DFT results

formula & symmetry & system & theory & remark & result \\
\hline
α-Al$_2$O$_3$ & - & pair made of yttrium substituting for aluminum and lanthanum substituting for aluminum, most stable configuration of each charge state & r2SCAN & the supercell may bias an open shell's anisotropy; not checked against measurements & slope of the formation energy with tensile biaxial strain in the (001) plane (charge +1, Fermi level at the valence band top) -929 meV/%; slope of the formation energy with tensile strain under uniaxial stress along [100] (charge +1, Fermi level at the valence band top, minimum over orientations) -354 meV/%; slope of the formation energy with tensile strain under uniaxial stress along [100] (charge +1, Fermi level at the valence band top, maximum over orientations) -313 meV/% \\
monoclinic HfO$_2$ & P2$_1$/c & pair made of yttrium substituting for hafnium and fluorine substituting for oxygen, most stable configuration of each charge state & HSEsol & the supercell may bias an open shell's anisotropy; not checked against measurements & slope of the formation energy with tensile biaxial strain in the (001) plane (charge -1, Fermi level at the valence band top) -143 meV/%; slope of the formation energy with tensile strain under uniaxial stress along [100] (charge -1, Fermi level at the valence band top) -119 meV/% \\